Ti2WB2 (P4/mbm, tetragonal), (100) facet, 9.0-Å-thick slab; LDA (remark: doubtful: it includes the strain energy of another functional's geometry); surface energy 3.81 J/m2
TiVC (I-42d, tetragonal), (110) facet, 9.7-Å-thick slab; MACE-MPA-0 (machine-learned potential); surface energy 2.95 J/m2
Ti2CO (I4_1/amd, tetragonal), (110) facet, 7.5-Å-thick slab; r2SCAN; surface energy 2.89 J/m2
alpha-B, (10-11) facet, 12.0-Å-thick slab; r²SCAN+D3(BJ) (remark: doubtful: it includes the strain energy of another functional's geometry); surface energy 2.75 J/m2
ScIn3GaN5 (R3m), (11-20) surface, 3.4 Å film; AM05 (remark: doubtful: it includes the strain energy of another functional's geometry); surface energy 1.23 J/m2
SrCaNF (R3m, rhombohedral), (11-20) facet, 10.8-Å-thick slab; r²SCAN-L (remark: doubtful: it includes the strain energy of another functional's geometry); surface energy 1.06 J/m2
In4GaP4Sb (Imm2, orthorhombic), (010) facet, 8.4-Å-thick slab; PET-OMat-S+D3(BJ) (machine-learned potential); surface energy 0.71 J/m2
Ag2CuSbSe4 (I-42m, tetragonal), (100) facet, 11.5-Å-thick slab; HISS (remark: doubtful: it includes the strain energy of another functional's geometry); surface energy 0.60 J/m2
Hf2Au3Cu (P4mm), (110) surface, 7.4 Å film; HSE06 (remark: doubtful: it includes the strain energy of another functional's geometry); surface energy 1.30 J/m2
CaSn2 (R-3m, rhombohedral), (11-20) facet, 11.1-Å-thick slab; MS0 (remark: doubtful: it includes the strain energy of another functional's geometry); surface energy 0.81 J/m2
Ta11W (Cmmm, orthorhombic), (010) facet, 13.9-Å-thick slab; HSE06 (remark: doubtful: it includes the strain energy of another functional's geometry); surface energy 2.65 J/m2
Hf2Ge (I4/mcm, tetragonal), (100) facet, 6.5-Å-thick slab; PBEsol; surface energy 2.62 J/m2
Cr2Pd6Ni (Fmmm, orthorhombic), (001) facet, 11.6-Å-thick slab; r2SCAN (remark: not the ground state; doubtful); surface energy 1.78 J/m2
NbFe2In (Fm-3m, cubic), (110) facet, 8.6-Å-thick slab; MS-PBEl (remark: doubtful: it includes the strain energy of another functional's geometry); surface energy 1.97 J/m2
Mg2Rh3In (Cmmm), (100) surface, 11.0 Å film; HSE06 (remark: doubtful: it includes the strain energy of another functional's geometry); surface energy 1.71 J/m2
Ba2VO4 (I4/mmm, tetragonal), (001) facet, 19.9-Å-thick slab; SevenNet-l3i5 (machine-learned potential); surface energy 0.23 J/m2
RuRh3Co2 (P3m1, trigonal), (11-20) facet, 4.0-Å-thick slab; r2SCAN; surface energy 2.54 J/m2
CuSn2As3 (Cc, monoclinic), (010) facet, 6.2-Å-thick slab; r2SCAN; surface energy 0.65 J/m2
rocksalt GaTe (Fm-3m, cubic), (001) facet, 17.4-Å-thick slab; vdW-DF-cx (remark: doubtful: it includes the strain energy of another functional's geometry); surface energy 0.46 J/m2
TaAu4 (I4/mmm, tetragonal), (110) facet, 6.2-Å-thick slab; HSE12s (remark: doubtful: it includes the strain energy of another functional's geometry); surface energy 1.39 J/m2
tetragonal FeSi2, (101) facet, 11.9-Å-thick slab; PBEsol; surface energy 1.83 J/m2
K4ZnSb2 (R-3m, rhombohedral), (10-10) facet, 8.6-Å-thick slab; LDA (remark: doubtful: it includes the strain energy of another functional's geometry); surface energy 0.33 J/m2
Sc3NiZn2 (P4/mmm, tetragonal), (110) facet, 6.8-Å-thick slab; LDA (remark: doubtful: it includes the strain energy of another functional's geometry); surface energy 1.79 J/m2
WMoSi2 (P4mm), (110) surface, 11.2 Å film; HSE06 (remark: doubtful: it includes the strain energy of another functional's geometry); surface energy 2.49 J/m2
MoPt2Ge3 (Pmc2_1, orthorhombic), (110) facet, 10.1-Å-thick slab; SOGGA (remark: doubtful: it includes the strain energy of another functional's geometry); surface energy 1.84 J/m2
AgCu2Al (Pmmn), (100) surface, 4.3 Å film; HSE06 (remark: doubtful: it includes the strain energy of another functional's geometry); surface energy 1.06 J/m2
Sc5GeTe4 (I4/m, tetragonal), (100) facet, 18.2-Å-thick slab; LDA (remark: doubtful: it includes the strain energy of another functional's geometry); surface energy 0.95 J/m2
Sc4TiO4Se4 (C2/m, monoclinic), (100) facet, 13.1-Å-thick slab; SevenNet-0 (machine-learned potential); surface energy 0.61 J/m2
Sc4Ru3Ga (R-3m, rhombohedral), (10-10) facet, 6.5-Å-thick slab; HSEsol (remark: doubtful: it includes the strain energy of another functional's geometry); surface energy 2.24 J/m2
La5AgZn4 (P4/mmm, tetragonal), (110) facet, 7.9-Å-thick slab; HSE06 (remark: doubtful: it includes the strain energy of another functional's geometry); surface energy 0.82 J/m2
Y2Rh2In (Immm, orthorhombic), (010) facet, 11.6-Å-thick slab; WC (remark: doubtful: it includes the strain energy of another functional's geometry); surface energy 1.63 J/m2
CaMgAu2 (P4/mmm, tetragonal), (110) facet, 9.7-Å-thick slab; r2SCAN; surface energy 0.70 J/m2